First-principles data

1. orthorhombic ZrGe3O8 (space group C222, #21): LDA (remark: doubtful: it includes the strain energy of another functional's geometry) ΔHf -2.32 eV per atom
2. Mg3SnGe2Si2N8 (space group P1): PET-OMat-S (machine-learned potential) mean atomic volume 12.2 Å3/atom
3. orthorhombic CdZn3O4 (space group Amm2, #38): SevenNet-l3i5 (machine-learned potential) bulk modulus K 108 GPa
4. monoclinic HfWO5 (space group Pm, #6): AM05 me* 0.69 mₑ
5. trigonal InGaN2 (space group P3m1, #156), +3% uniaxial strain along [11-20]: MACE-MPA-0 (machine-learned potential) E_strained − E_unstrained 6.025 meV atom⁻¹, uniaxial stress (tension positive) 4.647 GPa
6. rhombohedral PbBi2SnO6 (space group R3, #146): revPBE calculated electronic band gap 2.20 eV
7. cubic NbN (space group Fm-3m, #225): RPBE density of states N(E) averaged over approximately EF ± 0.2 eV 0.512 states/eV per atom, mean carrier speed at the Fermi energy 8.006 10⁵ m/s, energy relative to wurtzite -166.6 meV atom⁻¹
8. tetragonal PbH2GeO4 (space group I-42d, #122): r2SCAN ΔHf -1.41 eV per atom